DFT results

DFT-HSE06 run on Ti4NbCN4 (space group I4/mmm) finished: density of electronic states g(E) within roughly 0.2 eV on either side of the Fermi level = 0.328 states/eV per atom